First-principles data

1. Ca5RhAu4 (P4/mmm): DFT (r2SCAN) colour CIELAB (L*) 79, colour CIELAB (a*) 3, colour CIELAB (b*) 8, colour CIELAB (C*) 9
2. Zr2Zn2In (P4/mbm): DFT (r2SCAN) colour CIELAB (L*) 76, colour CIELAB (a*) 1, colour CIELAB (b*) 0.00, colour CIELAB (C*) 1
3. La3Ta2N6 (I4/mmm): DFT (r2SCAN) colour CIELAB (L*) 59, colour CIELAB (a*) -7, colour CIELAB (b*) -1, colour CIELAB (C*) 7
4. CaRuIrP2 (I-4m2): DFT (r2SCAN) colour CIELAB (L*) 75, colour CIELAB (a*) -1, colour CIELAB (b*) 6, colour CIELAB (C*) 6
5. Ti2NiCu3 (Fddd): DFT (r2SCAN) colour CIELAB (L*) 78, colour CIELAB (a*) -1, colour CIELAB (b*) -2, colour CIELAB (C*) 3
6. Ge (I4/mmm): DFT (r2SCAN) colour CIELAB (L*) 73, colour CIELAB (a*) -1, colour CIELAB (b*) -6, colour CIELAB (C*) 6
7. Ca2Pd6GeB (R-3m): DFT (r2SCAN) colour CIELAB (L*) 80, colour CIELAB (a*) -5, colour CIELAB (b*) 5, colour CIELAB (C*) 7
8. SrCaPt2Zn2 (P-3m1): DFT (r2SCAN) colour CIELAB (L*) 77, colour CIELAB (a*) -4, colour CIELAB (b*) 2, colour CIELAB (C*) 5
9. BaZnIn2Al (I-4m2): DFT (r2SCAN) colour CIELAB (L*) 81, colour CIELAB (a*) 1, colour CIELAB (b*) -1, colour CIELAB (C*) 1
10. Ti2Nb2VB6 (Cmmm): DFT (r2SCAN) colour CIELAB (L*) 78, colour CIELAB (a*) 0.00, colour CIELAB (b*) 7, colour CIELAB (C*) 7
11. Sc2CoSn6 (Cmmm): DFT (r2SCAN) colour CIELAB (L*) 80, colour CIELAB (a*) 0.00, colour CIELAB (b*) 2, colour CIELAB (C*) 2
12. La3Al3Sn2 (Cmcm): DFT (r2SCAN) colour CIELAB (L*) 75, colour CIELAB (a*) 0.00, colour CIELAB (b*) -1, colour CIELAB (C*) 1
13. Hf3NiAl3Ge2 (P-62m): DFT (r2SCAN) colour CIELAB (L*) 77, colour CIELAB (a*) 1, colour CIELAB (b*) 4, colour CIELAB (C*) 4
14. Sr2CuGa3Sn4 (P-4m2): DFT (r2SCAN) colour CIELAB (L*) 82, colour CIELAB (a*) 1, colour CIELAB (b*) 2, colour CIELAB (C*) 2
15. Sc4Ag2ZnIn (R-3m): DFT (r2SCAN) colour CIELAB (L*) 72, colour CIELAB (a*) -1, colour CIELAB (b*) 0.00, colour CIELAB (C*) 1
16. Y2Pd3Al (P63/mmc): DFT (r2SCAN) colour CIELAB (L*) 81, colour CIELAB (a*) 1, colour CIELAB (b*) 3, colour CIELAB (C*) 3
17. Mg3Pd4Cu (R-3m): DFT (r2SCAN) colour CIELAB (L*) 82, colour CIELAB (a*) 0.00, colour CIELAB (b*) 5, colour CIELAB (C*) 5
18. NiZn8 (I4/mmm): DFT (r2SCAN) colour CIELAB (L*) 87, colour CIELAB (a*) 0.00, colour CIELAB (b*) 6, colour CIELAB (C*) 6
19. CaPd2GaSi (P4/nmm): DFT (r2SCAN) colour CIELAB (L*) 87, colour CIELAB (a*) -1, colour CIELAB (b*) 9, colour CIELAB (C*) 9
20. Sc2Rh5ZnSi2 (P4/mbm): DFT (r2SCAN) colour CIELAB (L*) 79, colour CIELAB (a*) 0.00, colour CIELAB (b*) 9, colour CIELAB (C*) 9
21. RhPd3Pt2 (P4/mmm): DFT (r2SCAN) colour CIELAB (L*) 89, colour CIELAB (a*) 0.00, colour CIELAB (b*) 4, colour CIELAB (C*) 4
22. Zr2Ni2Zn3 (C2/m): DFT (r2SCAN) colour CIELAB (L*) 79, colour CIELAB (a*) 1, colour CIELAB (b*) 6, colour CIELAB (C*) 6
23. U4Tc7Si6 (Im-3m): DFT (r2SCAN) colour CIELAB (L*) 81, colour CIELAB (a*) -1, colour CIELAB (b*) 3, colour CIELAB (C*) 3
24. La2Pt4Ga3As (P-4m2): DFT (r2SCAN) colour CIELAB (L*) 77, colour CIELAB (a*) -4, colour CIELAB (b*) 9, colour CIELAB (C*) 9